rhombohedral diantimony triselenide, nanosheet, thickness of 3 layers; PET-MAD-S 1.6+D3(BJ) (machine-learned potential); cleaving energy 0.37 J/m2